First-principles data

HSE06 predicts that rocksalt BaO (space group Fm-3m) has a net spin moment of 0.00 μB/atom.